Formula; Symmetry; System; Functional; Remark; Result
tetragonal WFePt2(110) slab; P4/mmm; d_slab = 7.7 Å; MACE-MPA-0 (machine-learned potential); -; surface energy per unit area 2.3 J/m²
cubic ScFe4Ga; F-43m; V_Fe^0, 24 atoms per supercell, pure elements as reference; DFT-PBEsol; -; defect formation enthalpy ΔHf 1.8 eV
tetragonal LaYC4; P4/nmm; -; PET-OMAD-S (machine-learned potential); -; V/N 15 Å³ per atom
Cs3IrF6; C2/m; neutral O interstitial, 30-atom cell; DFT (LDA); doubtful: differences from other cells or methods may come from unequal k-meshes, smearings or other settings; largest local spin magnetic moment μ_spin 0.878 μB